Q: What does DFT-r2SCAN give for an O atom (bonded to 1 In, 1 Ga and 2 Zn; 3.32 Å from the defect) at an O vacancy (charge 0; the missing O was bonded to 1 Ga and 3 Zn; nearest metals Zn at 1.4 Å, Ga at 1.6 Å, Zn at 2.4 Å, Zn at 2.6 Å and Zn at 3.3 Å) in a-In–Ga–Zn–O with cation ratio In:Ga:Zn = 1:3:6 (remark: not checked against measurements; a learned potential made the glass; includes a lasting rearrangement of the glass; with the core hole its sign may differ)?
A: The initial-state ΔBE(O 1s) vs. the O mean in the defect-free film is 0.43 eV and the initial-state ΔBE(O 1s) vs. the same atom without the defect is -0.14 eV.

Q: What does HSE06 on r2SCAN geometries give for a Ga atom (bonded to 4 O; 3.94 Å from the defect) at an O vacancy holding one H (charge -1; as H on metal; the missing O was bonded to 3 Ga; nearest metals Ga at 1.7 Å, Ga at 1.7 Å, Ga at 1.7 Å, Ga at 3.5 Å and Ga at 3.7 Å) in a-In–Ga–Zn–O with cation ratio In:Ga:Zn = 1:4:1 (remark: such values missed their lab check; a learned potential made the glass; metals trap two of the electrons, and in HSE06 such forms are almost never as stable as charge +1; the sign means little, as η is near 1)?
A: The nuclear quadrupole coupling constant C_Q of ⁷¹Ga is -15.1 MHz.

Task: estimate the DFT-r2SCAN result for an In atom (bonded to 5 O at 2.08 to 2.18 Å) in amorphous In-Zn oxide (In:Zn = 1:5) (defect-free, quenched sample 6) (remark: such values missed their lab check, which had only other elements; a learned potential made the glass).
Answer: ¹¹⁵In quadrupole coupling C_Q (eQV_zz/h) 129 MHz and quadrupolar asymmetry parameter ηQ 0.77

Q: What does r2SCAN+rVV10 give for Hf0.5Zr0.5O2 (polar orthorhombic, No. 29) doped with Mg and Nb on 6.25% and 12.5% of the cation sites respectively (stress-free, one quasi-random Hf13Zr13Nb4Mg2O64 cell, single domain, axis 1 the long one and 3 along the polarization as counted from fluorite) (remark: not checked against measurements)?
A: The piezoelectric stress coefficient e33 is -1.57 C/m², the piezoelectric stress coefficient e31 is -2.24 C/m², the piezoelectric stress coefficient e32 is -1.84 C/m², the piezoelectric stress coefficient e15 is -0.29 C/m² and the piezoelectric stress coefficient e24 is 0.70 C/m².

Task: estimate the HISS result for oxygen vacancy in amorphous In–Hf–O (In:Hf = 5:1) (mean over sites) (remark: a learned potential made the glass; not checked against measurements; leaves out sites that trap nothing, so probably too deep for the whole film; some of its traps are shallow in r2SCAN, and may ionise in a larger cell).
Answer: (+2/0) charge transition level below the CBM -0.16 eV, depth of the ε(+2/0) transition level below the CBM, after any downhill hop at each charge -0.33 eV and EC − ε(+2/0), both charge states at one site 0.27 eV

Task: estimate the transition-state theory with Eckart tunneling on PBE0-D3(BJ)//ωB97X-D3(BJ) result for the gas-phase reaction AlF2I + HI → AlFI2 + HF (remark: the same calculation in ωB97M-V missed its lab check on rates).
Answer: log10 of the high-pressure-limit rate constant (cm³ molecule⁻¹ s⁻¹) at 100 °C -13.2, log10 of the high-pressure-limit rate constant (cm³ molecule⁻¹ s⁻¹) at 200 °C -12.6, log10 of the high-pressure-limit rate constant (cm³ molecule⁻¹ s⁻¹) at 300 °C -12.4 and log10 of the high-pressure-limit rate constant (cm³ molecule⁻¹ s⁻¹) at 400 °C -12.4

Task: estimate the r2SCAN+rVV10 result for the reaction Hf-O + NH3 → Hf-NH2 + H-O of one molecule with one Hf-O bond in glassy La2Hf2O7 (at one 1.99 Å bond picked for a low product, with the attacked Hf bonded to 5 O, and the leaving O to 2 Hf and 2 La at angles of 95°, 124° and 127° to the bond) (remark: a learned potential made the glass).
Answer: calculated supercell bandgap at the Γ point prior to insertion of the molecule 4.20 eV

Q: What does TASK on r2SCAN geometries give for MgZnO2:Ta (space group Pmc2₁) with Ta substituting 6.25% of Mg, [Ta_Mg] = 1.3×10²¹ cm⁻³ (ordered alloy, periodic array of neutral dopants, at the undoped r2SCAN lattice, site symmetry 1, no spin-orbit coupling) (remark: not checked against measurements; another form is close in energy, and other methods may prefer it)?
A: The Fermi level position above the conduction band edge of the undoped host in the rigid-band approximation (RBA) at the same electron count is 1.021 eV and the DOS at the Fermi level in the rigid-band approximation (undoped host, same electron density) is 2.3e+21 per eV per cm³.

Task: estimate the transition-state theory on r2SCAN+rVV10 result for a single V adatom on the Al(100) surface (remark: this method missed its lab check on barriers; the prefactor is assumed, and may be tenfold off).
Answer: per-path rate constant for adatom exchange with a surface atom at 25 °C 78000 s⁻¹, per-path rate constant for adatom exchange with a surface atom at 100 °C 2.8e+06 s⁻¹, per-path rate constant for adatom exchange with a surface atom at 250 °C 1.7e+08 s⁻¹ and per-path rate constant for adatom exchange with a surface atom at 400 °C 1.6e+09 s⁻¹

Q: What does RPBE on rescaled r2SCAN geometries give for C trapped at a vacancy of Nb in Nb2N (P-31m) (C next to 5 Nb and 2 N) (remark: not checked against measurements; the lowest interstitial has a host atom off its site, which may take a high barrier to reach; in the undisturbed crystal it would dissolve less, bind to vacancies more strongly and perhaps move faster; a site further from the vacancy may bind it more)?
A: The interstitial C–vacancy binding energy without zero-point correction (positive = attractive) is -0.02 eV and the vacancy trap binding energy for the carbon interstitial (attraction positive, r2SCAN ZPVE included) is -0.02 eV.

Q: What does transition-state theory on HSE06-D3(BJ)//r2SCAN+rVV10 give for the reaction O-H* + O-HfCl3* → (O)2HfCl2* + HCl (later ligand exchange; following O-H* + HfCl4 → O-HfCl3* + HCl; the grafted Hf is bonded to one O and one OH of the surface) on amorphous HfO2 with an areal OH density of 6.7 groups/nm² (1.19 nm² cell) (remark: r2SCAN+rVV10 missed its lab check on barriers; a higher saddle may lie on the way; may be largely strain; one patch of a glass that a learned potential made; the products lie above the transition state)?
A: The base-10 logarithm of the barrier-crossing rate constant in s⁻¹ at 100 °C is 0.8, the base-10 logarithm of the barrier-crossing rate constant in s⁻¹ at 200 °C is 3.2, the base-10 logarithm of the barrier-crossing rate constant in s⁻¹ at 300 °C is 4.7 and the base-10 logarithm of the barrier-crossing rate constant in s⁻¹ at 400 °C is 5.8.

Task: estimate the r2SCAN+rVV10 on rev-vdW-DF2 geometries result for an ordered monolayer of the carboxylic acid C13H26O2 (R-COOH → RCOO* + H*, R = dodecyl, H* on a surface anion) on bare AlN(10-10) (4.32 molecules per nm², 2 per cell) (remark: not checked against measurements).
Answer: ΔE_rxn per molecule (vs uncoated surface + gas, negative if favourable) -5.09 eV